Formula; Space group; System; Functional; Remark; Result; experiment
K2ZnC2O6; R-3m; -; LDA+U; -; mean atomic volume 10.9 A^3/atom; -
MnFe2Al; I4/mmm; +2% biaxial strain in the (100) plane, other dimensions held; DFT-PBEsol; -; "⟨d_NN⟩ 2.438 angstrom; smallest first-neighbour distance of manganese 2.437 angstrom; first-shell Mn bond distance (max.) 2.474 angstrom"; -
YHF; F-43m; pressure: 8 GPa; DFT (LDA); "doubtful; without LO-TO splitting"; highest Γ-point phonon frequency 1069 1/cm; -
BiFeO3; R3c; biaxial ε_∥ = +0.5%, (0001) plane; revTPSS; not the ground state; "DOS near E_F (about ±0.2 eV) 0.552 states/eV per atom; spin polarization P close to the Fermi level -53.74 %; largest local magnetic moment (spin contribution) 2.955 μ_B"; unstrained BiFeO3 (perovskite, R3c): ordered moment 3.7 μB (for Fe, neutron diffraction)